Computed values

Crystal; Symmetry; Method; Remark; Highest zone-center phonon [cm⁻¹]
Zr2S3; C2/m, No. 12; DFT (r2SCAN); "has imaginary modes; without LO-TO splitting"; 380